First-principles data

According to r²SCAN+rVV10, LaVSe4 (P-1) has an E_exf per unit area of 16.3 meV Å⁻², an E_exfol/atom of 66 meV atom⁻¹, a monolayer E_vac − E_VBM of 6.34 eV and an electron affinity of the monolayer of 5.05 eV.

According to r²SCAN+rVV10, Mn₂AsTe₂ (R3̄m) has an E_exf per unit area of 24.3 meV Å⁻², an E_exfol/atom of 61 meV atom⁻¹, a Fermi-level DOS of the isolated layer of 0.38 per eV per atom, a work function of the layer of 5.20 eV and a monolayer total magnetic moment of 7.21 μB per formula unit.